α-quartz SiO2(0001) with 9.7 geminal silanols per nm², after adding 5.6 HCl per nm², one impact of a neutral 25 eV Ar atom, incident along the normal, aimed at a point 0.1 Å from the highest Si atom, on a line that passes 1.22 Å from Cl 0.6 Å above the top and 0.10 Å from Si 1.1 Å below the top, slab at 0 K, at the moment of the greatest force on the projectile; r2SCAN molecular dynamics (remark: one trajectory, not a mean); force felt by the impacting particle: 21.7 eV/Å; distance r from the incident particle to the nearest Cl atom: 1.87 Å; projectile position along the inward surface normal, with the highest host atom as zero: -1.64 Å